Calculated properties

amorphous HfO2 with 6.7 OH per nm², Cl atom (bonded to Al; accepting an H bond from O) of intact adsorbed AlMe2Cl, coverage 0.84 per nm²; HSE06 ΔSCF on r2SCAN+rVV10 geometries (remark: its lab check passed, but had no case like this; one small patch, and a learned potential made the glass); Cl 2p3/2 XPS peak position on a binding-energy scale zeroed at the adsorbate-free surface's vacuum level and calibrated with one measured line 203.13 eV
(0001) face of ruthenium with 25% of its hcp hollows filled by oxygen in a 2×2 superstructure, Cl atom (in Cl4Si2; bonded to Si; one of 2 alike) of reacted Si2Cl6 (split into Cl4Si2 (on O and Ru) and 2 × Cl (on Ru)), 0.99 nm⁻² coverage; r2SCAN ΔSCF on r2SCAN+rVV10 geometries (remark: its lab check passed, but had no case like this; other products may be lower); Cl 2p3/2 BE (vs. EF, one-point calibration to experiment) 198.73 eV
α-cristobalite SiO2(101) surface with 4.9 single silanol groups per nm², Cl atom (in C3H7ClSi; bonded to Si; accepting an H bond from O) of the adsorbed product of the step O-Si(nPr)Cl2* + H → O-Si(nPr)Cl* + HCl (earlier: Si(nPr)Cl3 binds at O-H and loses Cl as HCl), 0.61 nm⁻² coverage; PBEsol ΔSCF on r2SCAN+rVV10 geometries (remark: its lab check passed, but had no case like this; the product may have lower forms); Cl 2p3/2 XPS peak position on a binding-energy scale zeroed at the adsorbate-free surface's vacuum level and calibrated with one measured line 205.43 eV